First-principles data

GeSi7C8 (P-4m2, tetragonal) / DFT (r2SCAN) / calculated Eg 1.68 eV
Ba2Al6BiSb (Amm2, orthorhombic) / DFT (r2SCAN) / density ρ 4.809 g/cm^3 / average nearest-neighbour interatomic distance 2.881 Å / lattice constant a 6.582 Å / lattice parameter b 6.606 Å / c-axis lattice parameter 12.19 Å / average distance from the Al site to the atoms in its nearest-neighbour shell 2.967 Å
LaMn2Ga2C (P4/mmm) / DFT-PBEsol / near-Fermi-level density of states (DOS, window half-width ≈ 0.4 eV) 0.606 states/eV per atom / spin polarization ratio near the Fermi energy -24.75 % / max. Γ phonon freq. (computed cell) 632.5 cm-1 / largest on-site spin moment 0.831 μ_B
Rh2NiAl (P4/mmm, tetragonal) / PBEsol+SOC / near-Fermi-level density of states (DOS, window half-width ≈ 0.2 eV) 0.976 states/eV per atom
Li2AgInCl6 (R3, rhombohedral) / MACE-MPA-0 (machine-learned potential) / compression modulus 26 GPa
HgGa4P4Se (R3m) / PET-MAD-S 1.6 (machine-learned potential) / compression modulus 72 GPa
YPt2Ag3 (Imm2, orthorhombic) / DFT-PBEsol / calculated Eg 0.00 eV
HfSiGe2O8 (Cmmm, orthorhombic) / DFT (LDA) / volume per atom 9.6 Å3/atom
Sn2PbSi5 (Cm, monoclinic) / DFT (r2SCAN) / lattice constant a 13.85 Å / lattice parameter b 4.166 Å / c-axis lattice parameter 7.222 Å / density ρ 4.726 g/cm^3 / average nearest-neighbour interatomic distance 2.455 Å / angle β between the conventional lattice vectors a and c 99.45 deg
Li3LuSc2Te6 (P-31m, trigonal) / MACE-MPA-0 (machine-learned potential) / compression modulus 35 GPa
TiClI3 (P6_3mc, hexagonal), under an applied pressure of 3 GPa / r²SCANh / calculated direct band gap 2.370 eV
NaBeSb (P4/nmm, tetragonal) / DFT-PBEsol (remark: doubtful) / mean electronic dielectric constant ε∞ 10.36 / average lattice thermal conductivity at 300 K 4.035 W/mK / basal-plane (⊥ c) lattice thermal conductivity at T = 300 K 5.036 W/mK / lattice thermal conductivity parallel to c (300 K) 2.034 W/mK / orientation-averaged phonon thermal conductivity at 300 K for isotopically pure material 4.051 W/mK / polarization-averaged long-wavelength refractive index 3.219
Cd5Hg3Se4Te4 (R3m, rhombohedral) / DFT (r2SCAN) / E_form -0.48 eV atom⁻¹
Sn2GeSi (C2), +2.4% uniaxial strain along [100] / hybrid DFT (HSE06) (remark: doubtful) / calculated Eg 0.44 eV
Ti2ZrZn3 (P4/mmm, tetragonal) / hybrid DFT (HSE06) (remark: doubtful: it includes the strain energy of another functional's geometry) / E_form -0.21 eV atom⁻¹
Zn4SeTe3 (R-3m) / SevenNet-0 (machine-learned potential) (remark: without LO-TO splitting) / top zone-centre optical mode 142 cm-1